Calculated properties

With PBEsol, we obtain for GaCu₈Si₂ (Immm) a DOS within ~0.4 eV of E_F of 0.266 states/eV per atom.
With mTASK, we obtain for a Hf dopant on a Zr site in MnV₃Zr₂ (R3̄m) (1 in 8) a DOS within ~0.4 eV of E_F of 0.951 states/eV per atom.